Computed values

a free-standing (110) film of 8 cation layers cut from cubic (fluorite, Fm-3m) CeO2, with 2 × (O added as a peroxide) on each face per 42 Å² cell by r²SCAN+rVV10 (remark: not checked against measurements) → surface stress along the cell's 5.43 Å edge (positive if tensile) -0.53 N/m, surface stress perpendicular to the cell's 5.43 Å edge (positive if tensile) 0.30 N/m, magnitude of the shear surface stress along the cell's 5.43 Å edge 0.01 N/m